amorphous In-Zn oxide (In:Zn = 1:5), Zn atom (bonded to 3 O; 1.66 Å from the defect) at an O vacancy (charge 0; the missing O was bonded to 1 In and 4 Zn; nearest metals Zn at 1.7 Å, Zn at 1.7 Å, In at 2.3 Å, Zn at 2.3 Å and Zn at 2.4 Å) by r²SCAN (remark: such values missed their lab check; a learned potential made the glass; it may ionize in a larger cell; the sign means little, as η is near 1) → electric quadrupole interaction constant C_Q(⁶⁷Zn) 18.6 MHz, asymmetry parameter of the nuclear quadrupole interaction 0.91
glassy InGaZnO₄, Zn atom (bonded to 4 O; 2.71 Å from the defect) at an O vacancy holding two H (charge +2; as one H on metal and a hydroxyl; the missing O was bonded to 2 In, 1 Ga and 1 Zn; nearest metals In at 2.0 Å, Zn at 2.1 Å, Ga at 2.3 Å, In at 2.8 Å and Zn at 3.2 Å) by LAK on r²SCAN geometries (remark: such values missed their lab check; a learned potential made the glass) → electric quadrupole interaction constant C_Q(⁶⁷Zn) -22.0 MHz
amorphous mixed oxide of indium, gallium and zinc in the atomic proportions 2:3:1, Zn atom (bonded to 5 O at 1.97 to 2.22 Å), sample 1, generated by quenching, no defect introduced by r²SCAN with semicore states (remark: such values missed their lab check; a learned potential made the glass) → electric quadrupole interaction constant C_Q(⁶⁷Zn) -17.8 MHz
amorphous mixed oxide of indium, gallium and zinc in the atomic proportions 2:1:1, Zn atom (bonded to 4 O at 1.93 to 2.02 Å), sample 2, generated by quenching, no defect introduced by HSE06 on r²SCAN geometries (remark: such values missed their lab check; a learned potential made the glass) → electric quadrupole interaction constant C_Q(⁶⁷Zn) -17.8 MHz